DFT results

According to r2SCAN+rVV10 on r2SCAN geometries, a single Sn interstitial in H-free a-SiOC containing 9% C (q = 0 e, averaged over the simulation cells) (remark: not checked against measurements; the glass is a bond-switching model; a lower path may be missing) has an E$_{m}$ for migration 10 Å away from the lowest-energy site of 3.25 eV.